| compound | symmetry | case | functional | remark | surface energy [J/m2] |
|---|---|---|---|---|---|
| BeCdS2 (102) | I-42d | - | r²SCAN | - | 0.5 |
| Mg2PtTi2O8 | C2/m | (100) surface | r²SCAN | - | 0.9 |
| AlCuPt4 (20-1) | C2/m | - | r²SCAN | - | 1.7 |
| HfTe5 (010) | Cmcm | - | r2SCAN+rVV10 | - | 0.1 |
| Ge3Nb4 (100) | I-43d | - | GGA-PBEsol | - | 1.9 |
| C2ScW (10-12) | P63/mmc | - | r²SCAN | - | 2.0 |
| B2GaMo2 (201) | P4/mbm | - | r²SCAN | - | 2.0 |
| HfTaSe4 | P2/m | (001) surface | r2SCAN+D4 | - | 0.1 |
| KNaSbOF5 | P4212 | (001) surface | r²SCAN | - | 0.1 |
| H3Mo16Ta2Te24 (010) | P-1 | - | r²SCAN | - | 0.3 |
| Sr3NTe | Pm-3m | (211) surface | r²SCAN | - | 0.2 |
| Cd4O9Ta2 (101) | P21/c | - | r²SCAN | - | 1.1 |
| BaInO2Sc3 (001) | P4/nmm | - | r²SCAN | - | 0.2 |
| CaAuSb | F-43m | (331) surface | r²SCAN | - | 0.8 |
| CuKPt4 (30-31) | P-6m2 | - | r²SCAN | - | 1.3 |
| KB3C2N2 | P-6 | (0001) surface | r2SCAN+rVV10 | may be polar | 0.4 |
| AsHf2PdRhSn (0001) | R3m | - | r²SCAN | may be polar | 1.8 |
| BaInMg (001) | P4/nmm | - | r²SCAN | - | 0.3 |
| LaSb (11-20) | P63/mmc | - | r2SCAN+rVV10 | - | 0.6 |
| Sb3Sc6Te6Tl2 (0001) | R-3 | - | r²SCAN | - | 0.1 |
| Zn2Mn3O8 | P4332 | (110) surface | r²SCAN | - | 0.9 |
| TaNb2Re3 | Cmmm | (010) surface | r²SCAN | - | 3.2 |
| La2MgO6Zr (100) | P21/c | - | r²SCAN | - | 1.3 |
| N9Si3Ti7 (0001) | P3m1 | - | r²SCAN | - | 0.0 |